MnVFeSi (F-43m), 1 + 1 superlattice by HSE (remark: not the ground state; doubtful) => density of electronic states g(E) within roughly 0.4 eV on either side of the Fermi level 0.474 states/eV per atom, spin polarization ratio near the Fermi energy -39.91 %, largest atomic spin magnetic moment 3.600 Bohr magnetons
Al2SbAs (P-6m2), 3 + 3 superlattice by GGA-PBEsol => density of electronic states g(E) within roughly 0.4 eV on either side of the Fermi level 0.340 states/eV per atom, G_Hill 28.01 GPa, Hill-averaged Young's modulus 74.83 GPa, Hill-averaged Poisson ratio 0.336, longitudinal wave velocity of the polycrystalline aggregate 4.731 km/s, transverse wave speed cT in a polycrystalline solid 2.352 km/s
TaSeS (Cm) by rev-vdW-DF2 => density of electronic states g(E) within roughly 0.4 eV on either side of the Fermi level 0.475 states/eV per atom
PdNiSi (P4/nmm) by MN12-SX => density of electronic states g(E) within roughly 0.4 eV on either side of the Fermi level 0.113 states/eV per atom
MoPt2-type VPt2 by GGA-PBEsol => density of electronic states g(E) within roughly 0.4 eV on either side of the Fermi level 0.709 states/eV per atom, G_Hill 133.1 GPa, Hill-averaged Young's modulus 344.6 GPa, Hill-averaged Poisson ratio 0.294, longitudinal wave velocity of the polycrystalline aggregate 5.147 km/s, transverse wave speed cT in a polycrystalline solid 2.780 km/s
Hf2Zr2C3S (Cmm2), 2 + 2 superlattice by GGA-PBEsol => density of electronic states g(E) within roughly 0.4 eV on either side of the Fermi level 0.255 states/eV per atom
CoNiPt2 (Pmmm), 4 + 4 superlattice by r²SCAN => density of electronic states g(E) within roughly 0.4 eV on either side of the Fermi level 0.930 states/eV per atom, spin polarization ratio near the Fermi energy -59.54 %, largest atomic spin magnetic moment 2.126 Bohr magnetons
YTi2Co (P21/m) by GGA-PBEsol => density of electronic states g(E) within roughly 0.4 eV on either side of the Fermi level 1.248 states/eV per atom